RPBE//rev-vdW-DF2 predicts that Al(CH3)2F adsorbed on the Al-terminated NiAl(100) surface (remark: the same calculation in rev-vdW-DF2 missed its lab check on binding energies; some starts fell apart, so it may be short-lived) has an adsorption free energy in the harmonic approximation at 200 °C and 10 Pa of 0.14 eV, an adsorption free energy in the harmonic approximation at 300 °C and 10 Pa of 0.40 eV and an adsorption free energy in the harmonic approximation at 400 °C and 10 Pa of 0.65 eV.